| Compound | Space group | Case | Functional | Isotropic ¹³C hyperfine coupling a [MHz] | Axial ¹³C hyperfine coupling b (A∥ = a + 2b) [MHz] | Net spin on the atom (in its Voronoi cell) [electrons] |
|---|---|---|---|---|---|---|
| C | Fd-3m | As on C's site next to a vacancy of C, charge 0, spin 1/2, about C2h symmetry, nucleus: C with 3 C at 1.51 to 1.55 Å and 1 As at 1.99 Å, 2.74 Å from the atom with the most spin, mean of 2 alike | PBEsol on HSE06 geometries | -7.73 | -1.00 | -0.006 |